K2(OH)Br in P21/m, Se on Br's site | r2SCAN with HSE06 band edges | emission linewidth at 300 K for electron capture by the 0 charge state 0.53 eV